* sapphire (Al2O3), Mo_i center, charge 0, atom: Al with 6 O at 1.82 to 2.04 Å, 4.7 Å from the defect: PBEsol ΔSCF on r2SCAN geometries (remark: such values missed their lab check, which had only other elements) Al 2p core-level shift (CLS) referenced to the ideal bulk crystal 0.31 eV